First-principles data

Crystal; Space group; System; Functional; Remark; Result
AlCaSrLiSbSe2; R-3m; -; DFT (r2SCAN); -; "crystal density 3.95 g cm⁻³; decomposition energy (negative if stable) 33 meV/atom; cohesive energy of the solid 3.89 eV per atom"
SnHgAg2Se2S2; C2; -; G0W0 from r2SCAN (with r2SCAN's spin-orbit coupling added); -; "calculated G0W0+SOC direct band gap 0.54 eV; calculated G₀W₀+SOC gap difference Eg(direct) − Eg(fundamental) 0.00 eV"
Al2MgNaSbTe3; Cm; -; r2SCAN+rVV10; -; "modulus of rigidity 11 GPa; elastic modulus 31 GPa"
K2Ba10Si4O19; P4/m; -; DFT (r2SCAN); -; "crystal density 5.16 g cm⁻³; decomposition energy (negative if stable) 44 meV/atom; cohesive energy of the solid 5.71 eV per atom"
Nb9O21(AsO4); I-4; -; hybrid DFT (HSE06); -; calculated smallest direct band-gap energy Eg,dir 3.83 eV
WZn2CaN4; Pbca; -; DFT (r2SCAN); -; formation energy -0.67 eV per atom
Pb2AlTi5; P4/mmm; face: (0 0 1); r2SCAN, with faces that a learned potential relaxed and DFT didn't; -; E_f (5 nm NP, from slabs relaxed by MLIP, not DFT) 0.118 eV per atom
GeOsSe; Pmn21; -; r2SCAN+rVV10; -; compression modulus 159 GPa
Cu2ScY; Fm-3m; -; DFT (r2SCAN); -; compression modulus 84 GPa
Mg3Gd2Si3O12; I41/acd; (100) facet; DFT (r2SCAN); may be polar; surface energy per unit area 1.79 J m-2
Sn2K3CsCl8; P1; -; r2SCAN+rVV10; -; volume 30.1 A^3/atom
CuK3O2; P41212; -; DFT (r2SCAN); -; "modulus of rigidity 13 GPa; elastic modulus 34 GPa"